Y3IrPd2 in Cmmm was studied in r2SCAN meta-GGA, where its bulk elastic modulus equals 108 GPa.